Computed values

## clean Ru(0001), reaction HfCp(NMe2)3 → C11H22HfN3* + H* (by C-H scission; HfCp(NMe2)3 = (cyclopentadienyl)tris(dimethylamido)hafnium) at a full inhibitor layer of butanethiol (bound by BuSH → C4H9S* + ½ H2; 5.7 per nm²), less one molecule per cell,, 10 Pa gas pressure, 1.57 nm² cell
transition-state theory on r2SCAN+rVV10 results
remark: not checked against measurements; a higher saddle may lie on the way; a product has no bond to the surface, and might desorb; an unconfirmed saddle; with estimated vibrations
common logarithm of the rate coefficient for the reverse process (per second) at 250 °C: -0.4

## clean W(110), reaction Si(nPr)(OMe)3 → Si(nPr)(OMe)2* + OMe* (Si(nPr)(OMe)3 = trimethoxy(propyl)silane), 10 Pa gas pressure, 1.13 nm² cell
transition-state theory on r2SCAN+rVV10 results
remark: this method missed its lab check on sticking probabilities
common logarithm of the rate coefficient for the reverse process (per second) at 250 °C: 4.8
log10 γ (γ = reaction probability per collision) at 250 °C: 0.0

## clean TiN(100), reaction RuO4 → RuO3* + O* at a full inhibitor layer of 1,3-dimethylimidazol-2-ylidene (bound by IMe → C5H7N2* + ½ H2; 3.4 per nm²), less one molecule per cell,, 10 Pa gas pressure, 1.78 nm² cell
transition-state theory on rev-vdW-DF2//r2SCAN+rVV10 results
remark: not checked against measurements; from a constrained structure, not a true saddle; its electronic state is in doubt; other bonds change too; with estimated vibrations
common logarithm of the rate coefficient for the reverse process (per second) at 250 °C: 3.0
log10 γ (γ = reaction probability per collision) at 250 °C: 0.0